[r2SCAN+rVV10] ZnEt2 adsorbed on Si0.5Ge0.5(100), with OH on each dimer's Si and H on its Ge, on alternate sides of the row, coverage 0.82 per nm², intact (remark: one random arrangement of the alloy; at best metastable, as a reacted form is lower in r2SCAN+rVV10): minimum Zn-O distance between adsorbate Zn and surface O = 2.44 Å, largest Zn-C bond length change, adsorbed minus free molecule = 0.018 Å
[r2SCAN+rVV10] ZnEt2 adsorbed on hydroxylated monoclinic HfO2(-111), with 2.3 terminal OH, 2.3 bridging OH and 2.3 H2O per nm², undissociated, 0.76 molecules/nm²: minimum Zn-O distance between adsorbate Zn and surface O = 2.19 Å, largest Zn-C bond length change, adsorbed minus free molecule = 0.055 Å